Mg8Pt2Ag in Imm2, No. 44 by r2SCAN -> ε″ (interband, 0.5 eV) 106, ε″ (interband, 0.75 eV) 50, ε″ (interband, 1 eV) 40, ε″ (interband, 1.25 eV) 22, ε″ (interband, 1.5 eV) 14, ε″ (interband, 2 eV) 16
ScPdPtAu in I-4m2, No. 119 by r2SCAN -> ε″ (interband, 0.5 eV) 3.3, ε″ (interband, 0.75 eV) 5.8, ε″ (interband, 1 eV) 14, ε″ (interband, 1.25 eV) 18, ε″ (interband, 1.5 eV) 26, ε″ (interband, 2 eV) 26
Sc2Ni2Sn in Immm, No. 71 by r2SCAN -> ε″ (interband, 0.5 eV) 39, ε″ (interband, 0.75 eV) 30, ε″ (interband, 1 eV) 36, ε″ (interband, 1.25 eV) 25, ε″ (interband, 1.5 eV) 19, ε″ (interband, 2 eV) 20
Ti4FeN2 in Cmcm by r2SCAN -> ε″ (interband, 3 eV) 18, ε″ (interband, 5 eV) 9.6
ZrAgInGa in Pmmm by r2SCAN -> ε″ (interband, 3 eV) 14, ε″ (interband, 5 eV) 10
Sr2IrIn6 in P-3m1 by r2SCAN -> ε″ (interband, 3 eV) 13, ε″ (interband, 5 eV) 4.6
La3PdSn3Ge2 in P-62m, No. 189 by r2SCAN -> ε″ (interband, 3 eV) 15, ε″ (interband, 5 eV) 7.9
Sc6Ge2BiTe3 in C2/m by r2SCAN -> ε″ (interband, 3 eV) 12, ε″ (interband, 5 eV) 8.1
Ba2MgAu in P4/mmm by r2SCAN -> ε″ (interband, 0.5 eV) 28, ε″ (interband, 0.75 eV) 22, ε″ (interband, 1 eV) 18, ε″ (interband, 1.25 eV) 11, ε″ (interband, 1.5 eV) 7.9, ε″ (interband, 2 eV) 10
SbTe5 in P2/m, No. 10 by r²SCAN+rVV10 -> ε″ (interband, 3 eV) 6.6, ε″ (interband, 5 eV) 1.9
Y2H2S in P-3m1, No. 164 by r2SCAN -> ε″ (interband, 0.5 eV) 7.2, ε″ (interband, 0.75 eV) 11, ε″ (interband, 1 eV) 14, ε″ (interband, 1.25 eV) 15, ε″ (interband, 1.5 eV) 13, ε″ (interband, 2 eV) 8.4
Ba2LaAl2Sb4 in C2/m, No. 12 by r²SCAN+rVV10 -> ε″ (interband, 3 eV) 14, ε″ (interband, 5 eV) 9.0